Computed values

We ran r2SCAN on a (001)-oriented surface of B20 iron monosilicide (15.6 Å slab) (remark: doubtful) and found that its work function is 4.59 eV.
When a (110)-oriented surface of TiTaRu2 [P4/mmm, No. 123] (4.3 Å slab) is calculated with PBEsol, the work function is 4.42 eV.
When a (10-10)-cut slab of titanium (~10 Å thick) is calculated with RPBE, the work function is 2.93 eV.
We ran r2SCAN on V_Nb^0 in a sheet of niobium dioxide (+1% in-plane biaxial strain, 36-atom supercell) (remark: doubtful) and found that its work function is 6.82 eV.